Calculated properties

At the r2SCAN level, K6HfF12 in R-3 shows a DOS at the Fermi level (SOC included) of 0.69 per eV per atom and an E_coh with spin-orbit coupling of 4.10 eV per atom. According to r2SCAN, Zr5CoBi3 in P63/mcm has a DOS at the Fermi level (SOC included) of 0.65 per eV per atom.